Computed values

vdW-DF-C09 run on Ti5Mo4Co [P4/mmm] finished: density of states N(E) averaged over approximately EF ± 0.2 eV = 1.382 states/eV per atom, spin polarisation in the vicinity of the Fermi level = -1.16 %, maximum local spin moment = 0.352 Bohr magnetons
RPA@r2SCAN run on MnCoY [Pmma] (remark: doubtful: it includes the strain energy of another functional's geometry) finished: E_f = 0.07 eV per atom
PBEsol run on TiCr2NiO6 [R3] finished: magnetic moment = 0.40 μ_B/atom
PBEsol run on Mg3SnSi2O8 [C2/m], +2% biaxial strain in the (100) plane, other dimensions held finished: orientationally averaged effective hole mass (harmonic average) = 2.433 m_e, strain energy = 7.318 meV/atom, half-trace of the in-plane stress tensor (compression negative) = 5.033 GPa